YScPt4Zn6 [Immm]; r2SCAN+SOC (remark: doubtful: it includes the strain energy of another functional's geometry); energy of mixing from ScPt2Zn3 and YPt2Zn3 in the P6/mmm structure: 2.881 meV/atom